- CuAuPt₂ (P4/mmm, no. 123): EAM (force field) bulk modulus K 230 GPa
- ZnRuYSi₂ (I4̄m2, no. 119): DFT-PBEsol bulk modulus K 139 GPa
- Ba₂Zn₂SiAl (P6̄m2, no. 187): DFT-PBEsol bulk modulus K 42 GPa
- Zr3NbTi4Ge4 (Amm2): PET-OMat-S (machine-learned potential) bulk modulus K 130 GPa
- MgSr₂Se₃ (P3̄m1, no. 164): PET-OMat-S (machine-learned potential) bulk modulus K 46 GPa
- AlCuNiPd (I4̄m2, no. 119): MACE-MPA-0 (machine-learned potential) bulk modulus K 154 GPa
- ZnHgCa₂S₄ (R3m, no. 160): PET-MAD-S 1.6+D3(BJ) (machine-learned potential) bulk modulus K 50 GPa
- HgMg₂Ge (Fm3̄m, no. 225): PET-OMAD-S (machine-learned potential) bulk modulus K 52 GPa
- NbNiP₂ (P6₃/mmc, no. 194): DFT-PBEsol bulk modulus K 198 GPa
- SnLu₄C₂As (P6̄m2, no. 187): DFT-PBEsol bulk modulus K 97 GPa
- Cu₂NiPt (I4/mmm, no. 139): EAM (force field) bulk modulus K 181 GPa
- La₂Cd (Cmcm, no. 63): DFT-r2SCAN bulk modulus K 37 GPa
- AlGaLa (P6₃/mmc, no. 194): DFT-HSE06 bulk modulus K 68 GPa
- AlCu₂La (R3̄m, no. 166): PET-MAD-S 1.6 (machine-learned potential) bulk modulus K 87 GPa
- Al₄PAsSb₂ (Pmm2, no. 25): SevenNet-l3i5 (machine-learned potential) bulk modulus K 61 GPa
- Ni₂PtTi (Cmcm, no. 63): SevenNet-0 (machine-learned potential) bulk modulus K 202 GPa
- ScNi4Cu (F-43m): DFT-HSE06 bulk modulus K 164 GPa
- GaBP₂ (Pmc2₁, no. 26): PET-OMAD-S (machine-learned potential) bulk modulus K 113 GPa
- Zn2Si (Fm-3m): HISS bulk modulus K 82 GPa
- InAuTi (P6₃/mmc, no. 194): PET-OMat-S (machine-learned potential) bulk modulus K 103 GPa
- Hg₃CdS₂Te₂ (Amm2, no. 38): PET-OMAD-S (machine-learned potential) bulk modulus K 48 GPa
- Mg₄S₂SeTe (R3m, no. 160): DFT-PBEsol bulk modulus K 48 GPa
- YCa₂S₃ (P3̄m1, no. 164): DFT-HSE06 bulk modulus K 72 GPa
- SrAg2Se2 (P-3m1): DFT-PBEsol bulk modulus K 57 GPa
- AgZn₃Ca₈ (P422, no. 89): PET-OMat-S (machine-learned potential) bulk modulus K 26 GPa
- GaV₄Ge (P4/mmm, no. 123): DFT-PBEsol bulk modulus K 183 GPa
- Ga₂IrRuY (I4̄m2, no. 119): DFT-HSE06 bulk modulus K 135 GPa
- PbSWO₆ (P3, no. 143): SevenNet-0 (machine-learned potential) bulk modulus K 39 GPa
- BeZnTe2 (P3m1): optPBE-vdW bulk modulus K 48 GPa
- Al2AsSb (I-42d): DFT (LDA) bulk modulus K 65 GPa
- PtSnS₄ (Imma, no. 74): PET-OMAD-S (machine-learned potential) bulk modulus K 42 GPa
- CsScTe2 (R-3m): DFT-PBEsol bulk modulus K 32 GPa